When Ru on C's site in C (Fd-3m) (neutral) is calculated with r2SCAN + T-matrix (remark: not checked against measurements), the ν_res, lowest resonant scattering frequency of phonons, sharp or broad, from phase shifts is 6.5 THz.
When a B substitutional on Hf in m-HfO2 (relaxed off-site B, interstitial–vacancy-like configuration, defect charge +3) is calculated with r2SCAN + T-matrix (remark: not checked against measurements; the defect's scattering is probably a little low; a charged defect's resonance can depend on the cell's size; the host's anharmonic force constants fit less well than usual), the ν_res, lowest resonant scattering frequency of phonons, sharp or broad, from phase shifts is 2.9 THz.